Computed values

1. Cu5AgO2 (space group Cm): PBEsol+U (remark: doubtful: it includes the strain energy of another functional's geometry) energy of mixing from Ag3O and Cu3O in the P-31m structure 32.12 meV/atom